Simulation summary

We ran CCSD(T)//PBE0-D3(BJ) on the gas-phase reaction AsEt3 → AsHEt2 + C2H4 (remark: not checked against measurements) and found that its enthalpy of activation at 298 K (one step) is 268.1 kJ mol⁻¹. We ran PBEsol on r²SCAN geometries on an additional ruthenium atom in the amorphous Ta₂O₅ matrix (q = +4, midgap Fermi level, mean over the most stable site in each supercell) (remark: not checked against measurements; a learned potential made the glass) and found that its dissolution energy relative to bulk Ru is 1.88 eV and its E_sol (ref. free Ru atom) is -5.88 eV. When Ag_{Al} in 2H-aluminum nitride is calculated with DD-RSH-CAM (remark: less sure for a partly filled d or f shell), the (−1/−2) thermodynamic transition level above the valence band edge is 2.99 eV and the (−1/−2) thermodynamic transition level below the conduction band edge is 3.41 eV. When RhCl3 adsorbed on Al/Rh-terminated RhAl(110) is calculated with detailed balance with unit sticking on r²SCAN+rVV10//rev-vdW-DF2 (remark: the same calculation in rev-vdW-DF2 missed its lab check on binding energies; some starts fell apart, so it may be short-lived), the lg(k_des/s⁻¹) at T = 200 °C is -34.2, the lg(k_des/s⁻¹) at T = 300 °C is -25.2 and the lg(k_des/s⁻¹) at T = 400 °C is -18.9. We ran PBEsol on HSE06 geometries on an O vacancy (charge 0; 5.2 Å into the amorphous Al2O3 from the interface; nearest its centre are Al at 1.6 Å, Al at 2.0 Å and Al at 2.1 Å) in a stack of amorphous Al2O3 on amorphous InGa3Zn2O8 (remark: atoms' shifts narrowly missed their lab check; one small model of the interface) and found that its defect-induced initial-state ΔE_B(Al 2p) for one atom at a distance of 1.6 Å from the defect center is -0.18 eV, its defect-induced initial-state ΔE_B(Al 2p) for one atom at a distance of 2.0 Å from the defect center is -0.07 eV, its initial-state Al 2p core-electron binding energy shift (ΔCEBE) induced by the defect on one atom lying 2.1 Å from its centre, the lower in value of 2 classes at that radius is 0.07 eV, its initial-state Al 2p core-electron binding energy shift (ΔCEBE) induced by the defect on one atom lying 2.1 Å from its centre, the higher in value of 2 classes at that radius is 0.16 eV, its defect-induced initial-state ΔE_B(O 1s) for one atom at a distance of 2.4 Å from the defect center is 0.35 eV and its defect-induced initial-state ΔE_B(O 1s) for one atom at a distance of 2.5 Å from the defect center is 0.25 eV. When the reaction Mo(NH)(OH)Cl2* → Mo(OH)Cl2* + NH* on Mo/N-terminated β-Mo2N(001) is calculated with harmonic transition-state theory on rev-vdW-DF2 (remark: this method missed its lab check on barriers), the log10 of the backward rate constant in site⁻¹ s⁻¹ at 300 °C and unit coverages is 3.8. When the gas-phase dissociative electron attachment e⁻ + AlMe2(OH2) → AlMe(OH2)⁻ (as loosely held pieces) + CH3 is calculated with CCSD(T)//ωB97X-D3(BJ) (remark: not checked against measurements), the thermochemical reaction threshold ΔE(0 K) is 2.05 eV. We ran rev-vdW-DF2 with HSE06 band edges on As_{Cu} in cuprite cuprous oxide (chemical potentials referenced to the elemental phases) (remark: not checked against measurements) and found that its ΔH_f (E_F = E_VBM + E_g/2) is 1.22 eV and its lowest-formation-energy charge state at midgap is -1 e. When the reaction (Cp)* → cyclo[CCHCHCHCH]* + H* on Al-terminated γ-TiAl(110) is calculated with rev-vdW-DF2, the TS C···H distance (bond cleavage) is 1.56 Å, the ν_imag of the transition state (magnitude, slab frozen) is 811 cm^-1, the net Bader charge of the adsorbate at the transition state is -1.90 e and the ZPE(TS) − ZPE(reactant state) is -0.21 eV. When the gas-phase dissociative ionization e⁻ + SiH3(hfac) → SiH3 + hfac⁺ (rearranged) + 2 e⁻ (hfac: hexafluoroacetylacetonato) is calculated with r²SCAN-D4//ωB97X-D3(BJ) (remark: not checked against measurements), the thermochemical reaction threshold ΔE(0 K) is 13.92 eV. When CH₃O adsorbed on CH₂CHCH₂-precovered Rh(111) with 3.0 CH₂CHCH₂ per nm² (1.01 nm² surface supercell) is calculated with rev-vdW-DF2, the nearest-neighbour O_ads–Rh_surf distance is 2.11 Å, the r(C–H) within the adsorbate is 1.10 Å and the r(C–O) within the adsorbate is 1.42 Å. When butylsilane adsorbed on a-SiO₂ with a surface OH coverage of 4.1 per nm² (1.45 nm² surface unit cell) is calculated with r²SCAN+rVV10 (remark: one patch of a glass that a learned potential made; the slab has a lower form), the dipole moment change per cell upon adsorption (positive end outward = positive) is -0.02 e Å, the ZPE correction to the adsorption energy is 0.03 eV and the harmonic adsorption entropy at 250 °C and 1 bar is -175 J/(mol K). When the reaction CH3NH* → CH3* + NH* on Ir(111) is calculated with harmonic transition-state theory on optB88-vdW//rev-vdW-DF2 (remark: the same calculation in rev-vdW-DF2 missed its lab check on barriers), the log10(k_f/s⁻¹) at 200 °C is -4.3, the log10(k_f/s⁻¹) at 300 °C is -1.2, the log10(k_f/s⁻¹) at 400 °C is 1.0 and the log10 of the backward rate constant in site⁻¹ s⁻¹ at 300 °C and unit coverages is -5.3. We ran HSE06-D3(BJ) on r²SCAN+rVV10 geometries on one HCl molecule interacting with a free-standing graphene sheet with a ring hexavacancy whose 6 edge atoms are each bonded to one H atom (remark: r2SCAN+rVV10 missed its lab check on the few such cases measured) and found that its adsorption energy at the physisorption minimum (negative for binding) is -0.230 eV. We ran r²SCAN-D4/SMD//B3LYP-D4 on the conversion of H₂O₂ and Si(OH)₃(SnH₃) to H₂O and Si(OH)₃(OSnH₃) in an aqueous medium (solutes in molecular (undissociated) form, 1 M in pure water, implicit solvation only) (remark: checked against only a few measurements) and found that its change in Gibbs energy on reaction at 25 °C is -462.3 kJ mol⁻¹. When monoclinic Hf₀.₅Zr₀.₅O₂ of space group P21/c doped with Y (6.25% of cation sites) and Ti (3.12% of cation sites), compensated by vacancies on 1.56% of O sites (cell and ions relaxed to zero stress, single Zr₁₅Hf₁₄Y₂TiO₆₃ SQS cell) is calculated with LDA (remark: not checked against measurements), the average high-frequency dielectric constant ε_∞ is 5.11.